Simulation summary

SevenNet-0 (machine-learned potential) run on AgAuSn (space group I4mm) finished: formation energy = -0.07 eV atom⁻¹
Stillinger-Weber (force field) run on Hg3ZnSe4 (space group R3m), +2% biaxial strain in the (11-20) plane finished: E_strained − E_unstrained = 5.663 meV/atom, direction-averaged in-plane stress σip (positive for tension) = 1.703 GPa
DFT-PBEsol run on MoIr (space group P4/mmm) finished: formation energy = -0.31 eV atom⁻¹
PET-MAD-S 1.6 (machine-learned potential) run on Be2Pb3S3Se2 (space group R-3m) finished: formation energy = -0.48 eV atom⁻¹